Computed values

Calculations on hexagonal YTiO3 [P63/mmc, No. 194] (cell parameters taken from YScO3) with DFT (PBE) yield a mean nearest-neighbour (NN) spacing of 2.101 Å and a Ti-site bond length averaged over the 5 nearest neighbours of 2.056 Å.
Calculations on monoclinic ordered Mg0.375Cd0.625O [Pm, No. 6] with HSE06@PBE yield a calculated lowest direct bandgap of 1.901 eV.
With DFT (PBEsol), we obtain for rhombohedral Lu2GaAlO6 [R3, No. 146] a calculated bandgap energy of 4.49 eV.
With DFT (PBE), we obtain for orthorhombic YHfCoNi [Pmc21, No. 26] (+1.6% [100] uniaxial strain) an a-axis lattice constant of 4.292 Å, a b-axis lattice constant of 5.108 Å, a length of lattice vector c of 6.508 Å, a crystallographic density D_x of 8.962 g/cc, a mean nearest-neighbour (NN) spacing of 2.624 Å and a d_min(Ni–first shell) of 2.597 Å.
With PBE+D3(BJ), we obtain for trigonal Ag2Ga2SSe3 [P3m1, No. 156] a crystallographic density D_x of 5.281 g/cc, a mean nearest-neighbour (NN) spacing of 2.462 Å, an a-axis lattice constant of 3.800 Å, a length of lattice vector c of 15.69 Å and an Ag-site bond length averaged over the 4 nearest neighbours of 2.561 Å.
Calculations on cubic ordered ZnTe0.75Se0.25 [P-43m, No. 215] with Stillinger-Weber (force field) yield a polycrystalline P-wave velocity of 4.202 km s⁻¹, a transverse acoustic velocity v_T in polycrystalline form of 2.147 km s⁻¹ and a Debye characteristic temperature from elastic data of 239.1 K.
With DFT (PBEsol), we obtain for monoclinic Pt2CuAl5 [Pm, No. 6] an electronic density of states near the Fermi level (within about 0.2 eV) of 0.302 states/eV per atom.
Calculations on tetragonal Co4NiSi10 [I4/m, No. 87] with DFT (PBEsol) yield a calculated bandgap energy of 0.00 eV.